| formula | symmetry | system | method | remark | result |
|---|---|---|---|---|---|
| SiO2 (amorphous, dried, strained exposed Si, 1.4 free OH/nm²) | - | tricarbonyl(trimethylenemethane)ruthenium adsorbed on a full inhibitor layer of aniline (bound by aniline → C6H6N* + H*; 1.4 per nm²), 1.45 nm² cell | transition-state theory on optB88-vdW//r2SCAN+rVV10 | not checked against measurements; one patch of a glass that a learned potential made; the slab has a lower form; with estimated vibrations | E_a(molecular desorption, 250 °C) in the Arrhenius rate law 0.75 eV; log10 of the molecular desorption rate constant in s⁻¹ at 150 °C 8.6; log10 of the molecular desorption rate constant in s⁻¹ at 250 °C 10.4; log10 of the molecular desorption rate constant in s⁻¹ at 350 °C 11.5 |
| a-InGaZnO4 | - | metal with a share of the trapped electrons at interstitial H (charge -1; with two electrons trapped on metals) | LAK ΔSCF on r2SCAN geometries | not checked against measurements; a learned potential made the glass; some sites may ionize in a larger cell; some sites aren't minima in HSE06; most sites include a lasting rearrangement of the glass; most sites are probably less stable than at charge +1 | In 3d XPS BE shift variability between sites where the probed atom is In (1 SD, n = 67) 0.28 eV; Zn 2p XPS BE shift variability between sites where the probed atom is Zn (1 SD, n = 23) 0.35 eV |
| substitution of H2O in [AlCl(H2O)5]²⁺ by Cl⁻ to give [AlCl2(H2O)4]⁺ in water | - | - | PBE0-D3(BJ)/SMD//B3LYP-D4 with 12 explicit outer waters | the same calculation in ωB97M-V/SMD missed its lab check; the method's mean absolute error on like measurements is 2.2 log units; a structure keeps a stray imaginary mode | decadic logarithm of the complexation constant at 25 °C -5.9 |
| RuAl | Pm-3m | Cl trapped at a vacancy of Al, Cl next to 8 Ru and 6 Al | r2SCAN | rough, from a coarse k-mesh | V_rel 0.9 Å³ |
| the reaction MoOCl4* + SiH3* → MoOCl3* + SiH3Cl* on Si-terminated tetragonal MoSi2(112) | - | - | optB88-vdW//rev-vdW-DF2 | this method puts whole depositions too far uphill; the surface itself rearranges | surface reaction energy ΔE, each adsorbate in its own cell -0.09 eV |
| P-doped 2H-WSe2 (P63/mmc) with 1.56% of Se sites substituted (5.0×10²⁰ cm⁻³) | - | bulk layered crystal, periodic array of neutral dopants, at the undoped r2SCAN+rVV10 lattice, no spin-orbit coupling | LAK on r2SCAN+rVV10 geometries | the same calculation in HSE06 missed its lab check | optical mass for E ∥ c in the rigid-band model of the undoped crystal at matched hole density 1.08 m0; optical mass for E ⊥ c in the rigid-band model of the undoped crystal at matched hole density 0.754 m0 |
| ZnO | - | Sb dopant on a Zn site, charge +1, no free-carrier scattering, 1e20 defects/cm³ | r2SCAN + T-matrix and Boltzmann transport | this method missed its lab check on dopants that give free carriers | average phonon-defect scattering rate at 1.5 THz due to the mass difference only 1.1 ns⁻¹; average phonon-defect scattering rate at 2 THz due to the mass difference only 5.8 ns⁻¹; average phonon-defect scattering rate at 3 THz due to the mass difference only 23 ns⁻¹; average phonon-defect scattering rate at 4 THz due to the mass difference only 17 ns⁻¹ |
| CH2CHCH2* + O* -> CH2CHCH* + OH* on Rh (111) | - | - | rev-vdW-DF2 | not checked against measurements | surface reaction energy ΔE, each adsorbate in its own cell 0.35 eV |
| clean Ru(0001) | - | ordered monolayer of the alkyne C6H10 (R-C≡CH → RCC* + ½ H2, R = butyl), 4.54 molecules per nm², 2 per cell | rev-vdW-DF2 | - | tail gauche bond count 0 per cell; average number of bonds between adsorbate and surface, N_b 6 per molecule; average distance from the adsorbate's C to the surface Ru atoms it is bonded to 2.20 Å |
| monoclinic ZrO2(-111), hydroxylated (4.5 bridging OH per nm²) | - | tetrakis(dimethylamido)zirconium adsorbed on a full inhibitor layer of acetic acid (bound by AcOH + OH* → C2H3O2* + H2O; 4.5 per nm²), less one molecule per cell,, 1.33 nm² cell | transition-state theory on r2SCAN+rVV10 | not checked against measurements; with estimated vibrations | E_a(molecular desorption, 250 °C) in the Arrhenius rate law 1.08 eV; log10 of the frequency factor for molecular desorption in s⁻¹ at 250 °C 22.3; log10 of the molecular desorption rate constant in s⁻¹ at 150 °C 9.4; log10 of the molecular desorption rate constant in s⁻¹ at 250 °C 11.9 |
| clean (0001) face of Al2O3 in the alpha phase | - | C atom (bonded to 3 H and C) of intact adsorbed EtOH, coverage 0.73 per nm² | r2SCAN+rVV10 | - | C-H bond distance 1.09 Å; internuclear distance of the carbon-carbon bond 1.50 Å; vertical distance above the highest heavy atom of the adsorbate-free surface 3.0 Å |
| (2×2)-O_fcc/Ir(111) at θ_O = 0.25 | - | Cl atom (in ClHSi; bonded to Si, and to Ir of the surface) of reacted SiH2Cl2 (split into ClHSi (on Ir and O), OH (with O from the slab, with no bond to the surface) and Cl (on Ir)), coverage 0.98 per nm² | r2SCAN+rVV10 | other products may be lower | Cl-Si bond distance 2.21 Å; d(Cl–Ir_surf) 2.46 Å; vertical distance above the highest heavy atom of the adsorbate-free surface 1.2 Å |
| gas-phase dissociative ionization e⁻ + Si2H5(NiPr2) → SiH3SiH2N(CH(CH3)2)CHCH3⁺ + CH3 + 2 e⁻ | - | parent molecule: (diisopropylamino)disilane | r2SCAN-D4//ωB97X-D3(BJ) | not checked against measurements | thermochemical threshold at 0 K 8.22 eV |
| bare Si(100) in the p(2×2) buckled-dimer reconstruction | - | surface Si atom (bonded to 3 Si, and to C of the adsorbate; 0.4 Å below the adsorbate-free surface's top heavy atom) beside intact adsorbed EtCOOH, coverage 0.85 per nm² | r2SCAN ΔSCF on r2SCAN+rVV10 geometries | - | Si 2p3/2 BE (vs. E_vac of the adsorbate-free surface, one-point calibration to experiment) 104.12 eV; ΔE_B(Si 2p3/2) relative to the substrate line -0.13 eV; initial-state contribution to the Si 2p3/2 core-level shift relative to the substrate peak -0.20 eV; final-state contribution to the Si 2p3/2 core-level shift relative to the substrate peak 0.07 eV |
| amorphous In-Zn-O with In:Zn = 1:3 | - | O atom (bonded to 3 In and 2 Zn; to 2 In and 2 Zn without the defect; 3.94 Å from the defect) at interstitial H (charge +1; as a hydroxyl; nearest metals Zn at 2.3 Å, In at 2.5 Å, Zn at 2.7 Å, Zn at 2.7 Å and Zn at 2.8 Å) | r2SCAN | such values missed their lab check; a learned potential made the glass; includes a lasting rearrangement of the glass | ¹⁷O quadrupole coupling constant (C_Q) -1.43 MHz; quadrupolar asymmetry parameter η_Q 0.89 |
| Ge–Ge bond cleavage by water in the Ge cluster model Ge(GeH3)2(OH)-GeH3 in the aqueous phase | - | 3 further explicit waters, in pure water, an alternative to the lowest path found, direct path with no adduct | r2SCAN-D4/SMD//B3LYP-D4 | this method missed its lab check; the vibrations don't confirm a saddle; ωB97M-V's barriers for Ge and SiGe are far above those from measured etch rates | activation free energy at 25 °C (largest rise from the reactants or any earlier minimum) 138.6 kJ mol⁻¹ |